{"compound": "CdAlSiAs3", "space_group": "C222_1, #20", "system": "light: lamp, lifetime: 1, gap: HSE06, bands: semilocal", "method": "a photovoltaic cell's simulation (drift-diffusion, with HSE06's gap and AMSET on r2SCAN's bands)", "cell efficiency under the lamp [%]": 30.0, "open-circuit voltage under the lamp [V]": 0.83, "short-circuit current per watt under the lamp [mA/W]": 461, "fill factor under the lamp [%]": 78}
{"compound": "CdZn2TeSe2", "space_group": "Cc, #9", "method": "a photovoltaic cell's simulation (drift-diffusion, with HSE06's gap and AMSET on r2SCAN's bands)", "cell efficiency under the lamp [%]": 29.1, "fill factor under the lamp [%]": 78, "short-circuit current per watt under the lamp [mA/W]": 438, "open-circuit voltage under the lamp [V]": 0.85}